Simulation summary

r2SCAN+D3(BJ) gives a neutral vacancy on the In sublattice (site 1 of 6) in In$_3$Se$_2$S in P3m1, trigonal (cell size N$_{atoms}$ = 36) a mean outward shift of the defect site's first shell of neighbours of 0.029 Å and a largest shift of a host atom of 1.139 Å.
r²SCAN predicts that a neutral Ga vacancy (next to 1 As and 3 P) in Ga5NP2As2 in Imm2 (30-atom cell) has a mean outward shift of the defect site's first shell of neighbours of -0.560 Å and a largest shift of a host atom of 2.079 Å.
r²SCAN gives a neutral Y-on-Al antisite defect (8-fold site) in Al$_4$PdY$_5$ in P4/mmm, tetragonal (cell size N$_{atoms}$ = 40) a mean outward shift of the defect site's first shell of neighbours of 0.128 Å and a largest shift of a host atom of 0.230 Å.
r²SCAN gives a neutral vacancy on the Sr sublattice in ScSrSb in P4/nmm, tetragonal (cell size N$_{atoms}$ = 24) a mean outward shift of the defect site's first shell of neighbours of 0.048 Å and a largest shift of a host atom of 0.212 Å.
r²SCAN gives a neutral V vacancy in Ti2VAu in P42/mmc (32-atom cell) (remark: doubtful) a mean outward shift of the defect site's first shell of neighbours of -0.005 Å and a largest shift of a host atom of 0.090 Å.
r²SCAN predicts that a neutral Nb-on-Cu antisite in NbIrCu4 in F-43m (24-atom cell) has a mean outward shift of the defect site's first shell of neighbours of 0.071 Å and a largest shift of a host atom of 0.087 Å.
r²SCAN predicts that a neutral In vacancy in Mg7In in C2/m (32-atom cell) has a mean outward shift of the defect site's first shell of neighbours of 0.001 Å and a largest shift of a host atom of 0.040 Å.
r²SCAN predicts that a neutral vacancy on the Sc sublattice (6-fold site) in RhSc$_2$GeSi in C2/m, monoclinic (cell size N$_{atoms}$ = 30) has a mean outward shift of the defect site's first shell of neighbours of -0.003 Å and a largest shift of a host atom of 0.161 Å.
r²SCAN predicts that a neutral vacancy on the O sublattice in CuRa$_2$PoO$_6$ in Fm$\bar{3}$m, cubic (cell size N$_{atoms}$ = 40) (remark: doubtful: the result may have an error that comes from the set-up or the analysis) has a mean outward shift of the defect site's first shell of neighbours of 0.019 Å.
r²SCAN predicts that a neutral vacancy on the Mg sublattice in HgCd$_2$MgS$_4$ in Pm, monoclinic (cell size N$_{atoms}$ = 32) has a mean outward shift of the defect site's first shell of neighbours of -0.057 Å and a largest shift of a host atom of 0.138 Å.
r²SCAN gives a neutral Pd-on-Zn antisite defect in GaZnPdRh in P4mm, tetragonal (cell size N$_{atoms}$ = 32) a mean outward shift of the defect site's first shell of neighbours of 0.018 Å and a largest shift of a host atom of 0.129 Å.
r²SCAN predicts that a neutral vacancy on the vanadium sublattice (site 1 of 4) in V$_8$Ta$_3$Zr in P3m1, trigonal (cell size N$_{atoms}$ = 36) has a mean outward shift of the defect site's first shell of neighbours of -0.217 Å and a largest shift of a host atom of 0.247 Å.
r²SCAN predicts that a neutral vacancy on the In sublattice in GaIn$_2$Te$_3$ in P$\bar{3}$m1, trigonal (cell size N$_{atoms}$ = 24) has a mean outward shift of the defect site's first shell of neighbours of 0.064 Å and a largest shift of a host atom of 0.166 Å.
r²SCAN gives a neutral Pt-on-Au antisite defect (site 2 of 3) in Cu$_3$Au$_2$Pt in C2/m, monoclinic (cell size N$_{atoms}$ = 36) a mean outward shift of the defect site's first shell of neighbours of -0.027 Å and a largest shift of a host atom of 0.048 Å.
r²SCAN gives a neutral In-on-Ni antisite (next to 8 Ni and 4 V) in VNi6In in P4/mmm (32-atom cell) a mean outward shift of the defect site's first shell of neighbours of 0.101 Å and a largest shift of a host atom of 0.135 Å.
r²SCAN predicts that a neutral vacancy on the Zn sublattice in ZnPt$_3$Ca$_2$ in R$\bar{3}$m, rhombohedral (cell size N$_{atoms}$ = 24) has a mean outward shift of the defect site's first shell of neighbours of 0.024 Å and a largest shift of a host atom of 0.074 Å.
r²SCAN gives a neutral vacancy on the Ca sublattice in Al$_3$Pt$_4$MgCa$_2$ in P$\bar{4}$m2, tetragonal (cell size N$_{atoms}$ = 40) a mean outward shift of the defect site's first shell of neighbours of -0.018 Å and a largest shift of a host atom of 0.095 Å.
r²SCAN predicts that a neutral As-on-P antisite (site 1 of 2) in TaNbAsP in P1 (24-atom cell) has a mean outward shift of the defect site's first shell of neighbours of 0.044 Å and a largest shift of a host atom of 0.048 Å.
PBEsol gives the point defect V_Cd[0] (site 5 of 6) in Cd₆SSeTe₄ in Cm (24-site supercell) a mean outward shift of the defect site's first shell of neighbours of -0.089 Å and a largest shift of a host atom of 0.302 Å.
r²SCAN gives a neutral vacancy on the Si sublattice (site 3 of 3) in Si$_3$CGe$_2$ in Cm, monoclinic (cell size N$_{atoms}$ = 36) (remark: doubtful: the result may have an error that comes from the set-up or the analysis) a mean outward shift of the defect site's first shell of neighbours of 0.338 Å.
r²SCAN gives a neutral Al vacancy (next to 8 Al and 4 Cu) in IrCuAl6 in P4/mmm (32-atom cell) a mean outward shift of the defect site's first shell of neighbours of -0.027 Å and a largest shift of a host atom of 0.074 Å.
r²SCAN gives a neutral vacancy on the Sn sublattice (site 2 of 3) in Sn$_2$Ru$_3$Sc in P$\bar{3}$m1, trigonal (cell size N$_{atoms}$ = 36) a mean outward shift of the defect site's first shell of neighbours of 0.043 Å and a largest shift of a host atom of 0.098 Å.
r²SCAN predicts that a neutral vacancy on the N sublattice (next to 2 Sc and 4 Y) in ScYN$_2$ in Pmmm, orthorhombic (cell size N$_{atoms}$ = 24) has a mean outward shift of the defect site's first shell of neighbours of 0.085 Å and a largest shift of a host atom of 0.112 Å.
r²SCAN predicts that a neutral vacancy on the Ir sublattice in Cu$_3$Ir$_2$Mo$_3$ in R32, rhombohedral (cell size N$_{atoms}$ = 32) has a mean outward shift of the defect site's first shell of neighbours of -0.031 Å and a largest shift of a host atom of 0.129 Å.
r²SCAN gives a neutral vacancy on the Sr sublattice (site 2 of 2) in TiTa$_2$Sr$_3$O$_9$ in P$\bar{3}$m1, trigonal (cell size N$_{atoms}$ = 30) a mean outward shift of the defect site's first shell of neighbours of 0.042 Å and a largest shift of a host atom of 0.154 Å.
r2SCAN+rVV10 predicts that a neutral vacancy on the Mo sublattice (site 2 of 2) in Mo$_2$TiSe$_2$Te$_4$ in P3m1, trigonal (cell size N$_{atoms}$ = 36) has a mean outward shift of the defect site's first shell of neighbours of -0.061 Å and a largest shift of a host atom of 0.101 Å.
r²SCAN gives a neutral P-on-Sb antisite defect in In$_3$PSb$_2$ in P$\bar{3}$m1, trigonal (cell size N$_{atoms}$ = 24) a mean outward shift of the defect site's first shell of neighbours of -0.251 Å and a largest shift of a host atom of 0.284 Å.
PBEsol gives a neutral vacancy on the Al sublattice in AlGaAs$_2$ in Cm, monoclinic (cell size N$_{atoms}$ = 40) a mean outward shift of the defect site's first shell of neighbours of 0.058 Å and a largest shift of a host atom of 0.576 Å.
r²SCAN gives a neutral Tl-on-Cs antisite in CsMgTlF4 in I4mm (35-atom cell) a mean outward shift of the defect site's first shell of neighbours of -0.038 Å and a largest shift of a host atom of 0.090 Å.
r²SCAN gives a neutral Ga-on-Sb antisite in Y6GaSb2 in P31m (27-atom cell) a mean outward shift of the defect site's first shell of neighbours of -0.058 Å and a largest shift of a host atom of 0.143 Å.
r²SCAN predicts that a neutral vacancy on the Ba sublattice in Al$_2$AuBaGe in I4mm, tetragonal (cell size N$_{atoms}$ = 25) has a mean outward shift of the defect site's first shell of neighbours of -0.030 Å and a largest shift of a host atom of 0.076 Å.
r²SCAN predicts that a neutral Al-on-Ti antisite defect in Al$_3$Ru$_6$NbTi$_2$ in P$\bar{3}$m1, trigonal (cell size N$_{atoms}$ = 36) has a mean outward shift of the defect site's first shell of neighbours of -0.026 Å and a largest shift of a host atom of 0.039 Å.